Calculated properties

Task: estimate the N12 result for the Co-Ni-Pt compound Co5NiPt2 in #38.
Answer: theoretical band gap 0.00 eV

Q: What does HSE06 give for Ba2RhH5 (barium rhodium hydride) in #107?
A: The theoretical band gap is 0.83 eV.

Task: estimate the mBEEF result for the (100) surface plane of CuSn2GaO4 (copper tin gallium oxide) in #12 (5.6 Å slab).
Answer: theoretical band gap 2.15 eV

Task: estimate the optB86b-vdW result for a 2D sheet of HfZr2Se3Te3 in #8 (1-layer).
Answer: theoretical band gap 0.00 eV

Q: What does r2SCAN give for the (110) surface plane of Ca4FeO5 (calcium iron oxide) in #87 (10.4 Å slab)?
A: The theoretical band gap is 0.00 eV.

Task: estimate the HSE06 result for Na2CN2 in #12.
Answer: theoretical band gap 4.38 eV

Task: estimate the HISS result for the (010) surface plane of B5P2AsSb2 in #44 (3.4 Å slab).
Answer: theoretical band gap 1.84 eV

Q: What does PBEsol give for Zr2C in P-3m1?
A: The theoretical band gap is 0.00 eV.

Task: estimate the HISS result for the (11-20) surface plane of SrFeO6I in #149 (5.2 Å slab) (remark: not the ground state).
Answer: theoretical band gap 2.55 eV

Task: estimate the HSE06 result for MoRu2Ni2 in I4mm.
Answer: theoretical band gap 0.00 eV

Task: estimate the HSE12s result for Hf2Zr2Ir2CoNi in P-4m2.
Answer: theoretical band gap 0.00 eV

Q: What does HSE06 give for V3S4 in P63/m?
A: The theoretical band gap is 0.00 eV.

Task: estimate the HISS result for the (11-20) surface plane of Zr-Sn compound Zr2Sn in #194 (10.0 Å slab).
Answer: theoretical band gap 0.00 eV

Task: estimate the HSE06 result for BaZnO2 (barium zinc oxide) in #63.
Answer: theoretical band gap 3.88 eV

Task: estimate the PBEsol result for wurtsalt ZnZrN2 in #156.
Answer: theoretical band gap 2.06 eV

Q: What does HSE06 give for LiMg2InSe4 (lithium magnesium indium selenide) in #40?
A: The theoretical band gap is 2.24 eV.

Q: What does HSE06 give for the (100) surface plane of CaZn3Ge2 (calcium zinc germanide) in #12 (14.4 Å slab)?
A: The theoretical band gap is 0.00 eV.

Task: estimate the PBEsol+DMFT result for the (110) surface plane of Mn-Fe-Co compound MnFe3Co in #44 (4.0 Å slab).
Answer: theoretical band gap 0.00 eV

Q: What does HSE06 give for the (11-20) surface of SrZn2In in R3m (4.4 Å film)?
A: The theoretical band gap is 0.00 eV.

Q: What does HSE06 give for the (11-20) surface of Cd2ZnS2Te in P3m1 (8.3 Å film)?
A: The theoretical band gap is 2.18 eV.

Task: estimate the r2SCAN result for the (100) surface plane of Cr-Ni compound CrNi4 in #87 (8.3 Å slab) (remark: doubtful).
Answer: theoretical band gap 0.00 eV

Task: estimate the HSE06 result for the (11-20) surface of Co2Ni2InSb in P-6m2 (4.2 Å film) (remark: not the ground state).
Answer: theoretical band gap 0.00 eV

Task: estimate the HSE06 result for the (101) surface of BaIn2Te4 in P4/nbm (5.4 Å film).
Answer: theoretical band gap 2.39 eV

Q: What does HSEsol give for the (110) surface plane of IrGaGe2 (iridium gallium germanide) in #63 (7.1 Å slab)?
A: The theoretical band gap is 0.00 eV.

Q: What does DSH give for beta-PbO in #57?
A: The theoretical band gap is 3.54 eV.
As measured, it has a band gap of 2.67 eV (orthorhombic, 300 K, indirect).

Q: What does BEEF-vdW give for the (110) surface plane of ordered CuS0.5Te0.5 in #122 (5.8 Å slab)?
A: The theoretical band gap is 0.00 eV.

Q: What does optB86b-vdW give for the (001) surface of CaTiF6 in Fm-3m (16.5 Å film)?
A: The theoretical band gap is 4.67 eV.

Q: What does HSE12s give for LaCo2Pt3 in Cmmm?
A: The theoretical band gap is 0.00 eV.

Task: estimate the r²SCAN+D3(BJ) result for the (001) surface of TaPt2 in Pnma (8.5 Å film).
Answer: theoretical band gap 0.00 eV

Task: estimate the TASK result for the (010) surface plane of Ga3PAs2 in #9 (5.9 Å slab).
Answer: theoretical band gap 0.90 eV

Task: estimate the r²SCAN+rVV10 result for HfTe4 (hafnium telluride) in #124.
Answer: theoretical band gap 0.00 eV

Task: estimate the HSE06 result for the W-Rh-Al compound WRh3Al2 in #123.
Answer: theoretical band gap 0.00 eV